Crystal & Space group & Functional & Remark & Energy of formation [eV per atom] \\
\hline
CuAg$_4$ & Immm & optB86b-vdW & doubtful: it includes the strain energy of another functional's geometry & 0.06 \\
WMoRuNi & Pmm2 & r2SCAN meta-GGA & - & 0.09 \\
La2Pd2Au3 & C2/m & GGA-PBEsol & - & -0.77 \\
MgY$_2$Zn$_2$Cd$_2$ & P1 & PET-OMat-S (machine-learned potential) & - & -0.29 \\